DFT results

| Crystal | Symmetry | System | Method | Remark | Result | measured |
|---|---|---|---|---|---|---|
| InCu4Sb | F-43m, No. 216 | - | LDA | - | computed electronic band gap 0.0 eV | - |
| MnScGe | P-62m, No. 189 | (10-10) facet, 16.9 Å film | PBEsol+DMFT | - | largest local d moment surviving at long times in the paramagnet 3.178 μ_B; maximum instantaneous local moment of a d shell 3.409 μ_B | - |
| chalcopyrite zinc tin arsenide | I-42d, No. 122 | substitutional iridium impurity at the tin site, 10% Ir | OFR2 | - | computed maximum bandgap in the neighbourhood of the Fermi energy 0.303 eV; computed HOMO-LUMO energy gap ΔEHL 0.000 eV | undoped ZnSnAs2 (I-42d): band gap = 0.7 eV |
| Sn2Ti6O | P-3m1, No. 164 | (0001) facet, 18.9 Å film | SevenNet-l3i5 (machine-learned potential) | - | surface energy 1.2 J/m² | - |
| Al3AuRh2Zr3 | P-62m, No. 189 | neutral aluminum monovacancy, 27-atom cell | r2SCAN+SOC | - | mean density of states in a window of roughly ±0.4 eV centred on EF 0.429 states/eV per atom | - |
| Al4Ga2N5P | P3m1, No. 156 | neutral phosphorus on the aluminum site (site 4 of 4), 36-atom cell | PBEsol | - | mean density of states in a window of roughly ±0.4 eV centred on EF 0.104 states/eV per atom | - |
| GaCu2Zr | P6_3/mmc, No. 194 | substitutional niobium impurity at the zirconium site, 1 in 8 | BEEF-vdW | - | substitutional energy 1.1 eV | - |
| Ge7C | P-43m, No. 215 | - | GFN1-xTB (tight binding) | - | atomic volume 21 Å^3/atom | - |
| Ga2Ca2O5 | Ima2, No. 46 | substitutional copper impurity at the gallium site (6-fold site), 1 in 8 | HSE06 | - | substitutional energy 4.2 eV | - |
| Ni2PtFe2Mn | P4mm, No. 99 | (110) facet, 3.7 Å film | HSE06 | not the ground state | computed electronic band gap 0.0 eV | - |
| ordered In0.8Al0.2P0.8As0.2 | I-4m2, No. 119 | - | HSE06 | doubtful: it includes the strain energy of another functional's geometry | E_f -0.4 eV atom⁻¹ | - |
| NiRu3 | P-6m2, No. 187 | - | HISS | - | computed electronic band gap 0.0 eV | - |
| Ba2SrAl2As4 | P-1 | neutral Al vacancy, 36-atom cell | HSE06 | - | computed maximum bandgap in the neighbourhood of the Fermi energy 0.983 eV; computed HOMO-LUMO energy gap ΔEHL 0.000 eV | - |
| Pt2RuSc3 | P-3m1, No. 164 | (10-10) facet, 15.8 Å film | r2SCAN+SOC | doubtful: it includes the strain energy of another functional's geometry | surface energy 1.7 J/m² | - |
| PtGaSi | P4/nmm | (100) surface, 10.2 Å film | HSE06 | doubtful | mean density of states in a window of roughly ±0.2 eV centred on EF 0.338 states/eV per atom | - |
| Bi2MgEu | Fmmm, No. 69 | - | r2SCAN | - | atomic volume 31 Å^3/atom | - |
| ordered NbMo0.5W0.5O5 | P-4m2, No. 115 | - | N12-SX | - | computed electronic band gap 0.0 eV | - |
| MnFe2Ge | - | (110) film, about 8 Å thick, with Co for the outermost Fe | HSE06 | - | total magnetic moment per atom 2.1 μB/atom | - |
| AlCr6P | Pm-3, No. 200 | neutral phosphorus monovacancy, 32-atom cell, from the pure elements | PBEsol | - | E_form 4.7 eV | - |
| TiRh2Si | I4/mmm | - | HSE12s+SOC | - | mean density of states in a window of roughly ±0.2 eV centred on EF 0.102 states/eV per atom | - |
| GaPd4Y5 | P4/mmm, No. 123 | - | BEEF-vdW | - | mean density of states in a window of roughly ±0.2 eV centred on EF 0.620 states/eV per atom | - |
| CuNb2Ti | P4mm, No. 99 | - | r2SCAN | - | atomic volume 16 Å^3/atom | - |
| ordered ZnS0.1Te0.9 | P1, No. 1 | - | HSE06 | - | a-axis length 4.305 angstrom; cell length b 7.437 angstrom; lattice parameter c 17.70 angstrom | - |
| SnIn3AgAu3 | Pmm2, No. 25 | - | PET-MAD-S 1.6 (machine-learned potential) | - | atomic volume 21 Å^3/atom | - |